formula; space group; functional; result
PdCuAsO; P4/nmm; DFT (r2SCAN); "a 3.918 angstrom; length of lattice vector c 8.602 angstrom"
Al2GeS; I-42d; PET-OMat-S (machine-learned potential); average volume per atom 22 Å3/atom